DFT results

[DFT (PBEsol)] NaO2 (Pnnm), (010)-oriented surface, 8.3 Å film: mean distance to the nearest neighbour = 1.663 Å, distance between the film's outermost nuclei = 6.582 Å, shortest distance between two atoms = 1.333 Å
[DFT (PBE)] TiN, (001)-oriented surface, 14.9 Å film: mean distance to the nearest neighbour = 2.089 Å, distance between the film's outermost nuclei = 12.88 Å, shortest distance between two atoms = 2.002 Å
[DFT (PBE)] θ-Al2Cu (I4/mcm), (101) surface, 5.7 Å film: mean distance to the nearest neighbour = 2.490 Å, distance between the film's outermost nuclei = 4.266 Å, shortest distance between two atoms = 2.430 Å
[DFT (PBE)] Ti2SeS (Imm2), (100)-oriented surface, 8.4 Å film: mean distance to the nearest neighbour = 2.480 Å, distance between the film's outermost nuclei = 7.466 Å, shortest distance between two atoms = 2.409 Å
[DFT (PBE)] CdZnTe2 (P3m1), (11-20) surface, 4.5 Å film: mean distance to the nearest neighbour = 2.649 Å, distance between the film's outermost nuclei = 2.940 Å, shortest distance between two atoms = 2.600 Å
[DFT (PBE)] PtPdMg2 (C2/m), (010) surface, 7.5 Å film: mean distance to the nearest neighbour = 2.666 Å, distance between the film's outermost nuclei = 6.371 Å, shortest distance between two atoms = 2.577 Å
[PBE+D3(BJ)] W2NbS6 (Cm), 2D sheet, 1 layer: mean distance to the nearest neighbour = 2.418 Å, height between the outermost atoms = 3.120 Å, lattice constant a = 5.580 Å
[DFT (PBEsol)] B2NP (R3m), (11-20) surface, 7.2 Å film: mean distance to the nearest neighbour = 1.630 Å, distance between the film's outermost nuclei = 6.609 Å, shortest distance between two atoms = 1.475 Å
[PBE+D3(BJ)] Re3Se4Cl (P-1), 2D sheet, 1 layer: mean distance to the nearest neighbour = 2.482 Å, height between the outermost atoms = 7.970 Å, lattice constant a = 6.571 Å, lattice constant b = 6.599 Å
[DFT (PBEsol)] PdRh, (110) surface slab, about 8 Å thick ({100} on the underlying cubic axes), with Ag for the outermost Pd: mean distance to the nearest neighbour = 2.643 Å, height between the outermost atoms = 6.160 Å, distance from a replaced site to the nearest atom of the rest of the film = 2.720 Å
[DFT (PBE)] GaPt, (001) surface slab, about 8 Å thick, with Co for the outermost Pt: mean distance to the nearest neighbour = 2.459 Å, height between the outermost atoms = 5.156 Å, distance from a replaced site to the nearest atom of the rest of the film = 2.454 Å
[DFT (PBEsol)] ferroelectric LiNbO3 (R3c), (11-20) surface, 7.7 Å film: mean distance to the nearest neighbour = 1.878 Å, distance between the film's outermost nuclei = 7.937 Å, shortest distance between two atoms = 1.761 Å
[DFT (PBEsol)] Sn4Cu3Au (C2/m), (010)-oriented surface, 4.2 Å film: mean distance to the nearest neighbour = 2.550 Å, distance between the film's outermost nuclei = 2.820 Å, shortest distance between two atoms = 2.535 Å
[r²SCAN+D3(BJ)] B4N3P (R-3m), sheet, 5 layers: mean distance to the nearest neighbour = 1.509 Å, height between the outermost atoms = 16.77 Å, mean spacing of the layers = 3.892 Å
[DFT (PBE)] PtNi2 (P21/m), (010) surface, 6.7 Å film: mean distance to the nearest neighbour = 2.467 Å, distance between the film's outermost nuclei = 5.266 Å, shortest distance between two atoms = 2.424 Å
[DFT (PBEsol)] Cu2TlSe2 (I4/mmm), (101) surface, 3.7 Å film: mean distance to the nearest neighbour = 2.461 Å, distance between the film's outermost nuclei = 2.523 Å, shortest distance between two atoms = 2.283 Å
[DFT (PBE)] AlGa2As3 (P3m1), (11-20)-oriented surface, 6.1 Å film: mean distance to the nearest neighbour = 2.479 Å, distance between the film's outermost nuclei = 4.562 Å, shortest distance between two atoms = 2.456 Å
[DFT (PBE)] c-BN, (110)-oriented surface, 7.7 Å film: mean distance to the nearest neighbour = 1.516 Å, distance between the film's outermost nuclei = 6.400 Å, shortest distance between two atoms = 1.460 Å
[DFT (PBE)] tetragonal Al3Zr, (100)-oriented surface, 8.0 Å film: mean distance to the nearest neighbour = 2.836 Å, distance between the film's outermost nuclei = 6.330 Å, shortest distance between two atoms = 2.798 Å
[DFT (PBEsol)] Zn2SrSb2 (P-3m1), (11-20)-oriented surface, 6.7 Å film: mean distance to the nearest neighbour = 2.765 Å, distance between the film's outermost nuclei = 4.841 Å, shortest distance between two atoms = 2.624 Å
[DFT (PBE)] NiCo2Ir (Pmmm), (110)-oriented surface, 6.3 Å film (remark: not the ground state): mean distance to the nearest neighbour = 2.494 Å, distance between the film's outermost nuclei = 4.188 Å, shortest distance between two atoms = 2.455 Å
[DFT (PBEsol)] Ti2N (R-3m), (11-20)-oriented surface, 7.5 Å film: mean distance to the nearest neighbour = 1.989 Å, distance between the film's outermost nuclei = 5.911 Å, shortest distance between two atoms = 1.922 Å
[DFT (PBEsol)] Heusler Co2MnSb, (110)-oriented surface, 6.3 Å film: mean distance to the nearest neighbour = 2.463 Å, distance between the film's outermost nuclei = 4.568 Å, shortest distance between two atoms = 2.365 Å
[DFT (PBEsol)] CuNiCo (Imm2), (010)-oriented surface, 8.8 Å film: mean distance to the nearest neighbour = 2.414 Å, distance between the film's outermost nuclei = 7.118 Å, shortest distance between two atoms = 2.392 Å
[DFT (PBE)] PdIr (P4/mmm), (110)-oriented surface, 5.8 Å film: mean distance to the nearest neighbour = 2.685 Å, distance between the film's outermost nuclei = 3.929 Å, shortest distance between two atoms = 2.643 Å
[DFT (PBEsol)] ZnMgSe2, (11-20) surface slab, about 8 Å thick ({110} on the underlying cubic axes), with Te for the outermost Se: mean distance to the nearest neighbour = 2.453 Å, height between the outermost atoms = 7.312 Å, distance from a replaced site to the nearest atom of the rest of the film = 2.546 Å
[DFT (PBEsol)] GaAlO3 (R-3), (10-11) surface, 12.1 Å film: mean distance to the nearest neighbour = 1.836 Å, distance between the film's outermost nuclei = 11.86 Å, shortest distance between two atoms = 1.750 Å
[DFT (PBEsol)] MoNaSO (R3m), (11-20)-oriented surface, 6.1 Å film: mean distance to the nearest neighbour = 2.150 Å, distance between the film's outermost nuclei = 5.474 Å, shortest distance between two atoms = 1.963 Å
[DFT (PBE)] AgBa2Sb (Fm-3m), (110)-oriented surface, 5.9 Å film: mean distance to the nearest neighbour = 3.452 Å, distance between the film's outermost nuclei = 2.878 Å, shortest distance between two atoms = 3.431 Å
[DFT-LDA] CoFe2 (Cmmm), (010) surface, 5.9 Å film: mean distance to the nearest neighbour = 2.368 Å, distance between the film's outermost nuclei = 3.917 Å, shortest distance between two atoms = 2.339 Å
[DFT (PBEsol)] Ge3Sb6Se2STe9, 2D sheet: mean distance to the nearest neighbour = 2.896 Å, height between the outermost atoms = 10.58 Å, lattice constant a = 7.137 Å, mean distance from Se to its 6 nearest neighbours = 2.966 Å, mean distance from S to its 6 nearest neighbours = 2.924 Å
[PBE+D3(BJ)] ScLuO2Br2 (P4mm), 2D sheet, 2 layers: mean distance to the nearest neighbour = 2.434 Å, height between the outermost atoms = 13.80 Å, mean spacing of the layers = 8.318 Å